{"formula": "CMoN₃Si₂", "sg": "Pnma", "xc": "r2SCAN", "B_0 [GPa]": 104}
{"formula": "Cu₃Mg₂O₆Sb", "sg": "C2/m", "xc": "r2SCAN+rVV10", "B_0 [GPa]": 134}
{"formula": "Y2Ir3Al9", "sg": "Cmcm", "xc": "r2SCAN", "B_0 [GPa]": 141}
{"formula": "MnTi2O6", "sg": "Cmmm", "xc": "r2SCAN", "B_0 [GPa]": 239}
{"formula": "tin(II) tetraborate", "sg": "P2/c", "xc": "r2SCAN", "B_0 [GPa]": 31}
{"formula": "Al₇As₃S₆", "sg": "F222", "xc": "r2SCAN+rVV10", "B_0 [GPa]": 57}
{"formula": "HgAl2SiO6", "sg": "P21/c", "xc": "r2SCAN", "B_0 [GPa]": 144}
{"formula": "B₃LiN₆Sr₄", "sg": "Im3̄m", "xc": "r2SCAN+rVV10", "B_0 [GPa]": 82}
{"formula": "Sr5Pt4Sb4Cl2", "sg": "R-3m", "xc": "r2SCAN+rVV10", "B_0 [GPa]": 55}
{"formula": "dititanium monoxide", "sg": "Fd3̄m", "xc": "r2SCAN", "B_0 [GPa]": 183}
{"formula": "As₃PdSbTe₈Zr₈", "sg": "R3̄m", "xc": "r2SCAN", "B_0 [GPa]": 58}
{"formula": "Th2Hf3", "sg": "Pbcm", "xc": "r2SCAN", "B_0 [GPa]": 75}
{"formula": "Al₇PbS₁₃Tl₃", "sg": "R3c", "xc": "r2SCAN", "B_0 [GPa]": 15}
{"formula": "Mn₇MoSb₄", "sg": "P4mm", "xc": "r2SCAN", "B_0 [GPa]": 69}
{"formula": "Ag₂PPt₃", "sg": "P4₃32", "xc": "PBEsol", "B_0 [GPa]": 197}
{"formula": "AuMn₂Rh", "sg": "P4/nmm", "xc": "r2SCAN", "B_0 [GPa]": 139}
{"formula": "Br₂Cl₄K₂PbSn", "sg": "P1", "xc": "r2SCAN+rVV10", "B_0 [GPa]": 18}
{"formula": "C₆Hf₅O₂W₂", "sg": "R3̄m", "xc": "r2SCAN", "B_0 [GPa]": 143}
{"formula": "Ba₃C₃CoN₃", "sg": "P6₃/m", "xc": "r2SCAN", "B_0 [GPa]": 56}
{"formula": "GaIr₃Sc₂", "sg": "Cmmm", "xc": "r2SCAN", "B_0 [GPa]": 198}
{"formula": "rhodium monogermanide", "sg": "P2₁/c", "xc": "r2SCAN", "B_0 [GPa]": 174}
{"formula": "Ti3Nb2Ru2", "sg": "R-3m", "xc": "r2SCAN", "B_0 [GPa]": 190}
{"formula": "AlHfRu₂", "sg": "Fm3̄m", "xc": "r2SCAN", "B_0 [GPa]": 211}
{"formula": "O₉Ta₂Ti₂", "sg": "C2/c", "xc": "r2SCAN", "B_0 [GPa]": 129}